Simulation summary

compound & space group & functional & calculated fundamental gap including spin–orbit effects [eV] \\
\hline
Sn₄Sb₂TeSe & Fmm2, #42 & HSE06 & 0.00 \\
ZrMnIr₂ & P4/mmm, #123 & r2SCAN & 0.00 \\
LaAgSbH & P4/nmm & HSE06 & 0.00 \\
Ca₂Ir₇Al₁₂ & P-6, #174 & r2SCAN & 0.00 \\